Calculated properties

formula  space group  case  functional  result
TiSn3S8  R-3m  -  PBE  Debye temperature from elastic wave velocities 281.9 K
cesium hexafluorotitanate (Cs2TiF6)  #164  -2.4% uniaxial strain along [1-100]  r2SCAN  energy relative to the unstrained structure 1.406 meV atom⁻¹; applied uniaxial stress (σ > 0 for tension) -0.865 GPa